Simulation summary

formula	symmetry	functional	theoretical band gap [eV]
Cu2ZnSnS2Te2	Fmm2	hybrid DFT (HSE06)	0.5